DFT results

According to DFT (r2SCAN), Y2NiPd3Ga4 (P-4m2, #115) has a Ga 4s orbital occupancy per atom of 1.2, a centre of gravity of the occupied Ga 4s states with respect to the Fermi energy of -6.81 eV, a Ga 4p orbital occupancy per atom of 2.3 and a centre of gravity of the occupied Ga 4p states with respect to the Fermi energy of -2.98 eV.
According to r2SCAN+rVV10, Ba4Fe2S4I5 (I4/m, #87) has an I 5p orbital occupancy per atom of 5.7 and a barycentre of the filled part of the I 5p band referenced to the valence band edge Ev of -2.01 eV.
According to DFT (r2SCAN), Ge2SiS6 (Ibam, #72) has a Ge 4s orbital occupancy per atom of 1.2, a barycentre of the filled part of the Ge 4s band referenced to the valence band edge Ev of -10.18 eV, a Ge 4p orbital occupancy per atom of 2.1, a Si 3p orbital occupancy per atom of 2.2, a S 3p orbital occupancy per atom of 4.5 and a barycentre of the filled part of the S 3p band referenced to the valence band edge Ev of -2.48 eV.
According to r2SCAN+rVV10, Ba2ScSnTe5 (Cmc21) has a Sn 5p orbital occupancy per atom of 2.1, a Te 5s orbital occupancy per atom of 1.8, a centre of gravity of the occupied Te 5s states with respect to the Fermi energy of -11.12 eV, a Te 5p orbital occupancy per atom of 4.8 and a centre of gravity of the occupied Te 5p states with respect to the Fermi energy of -2.63 eV.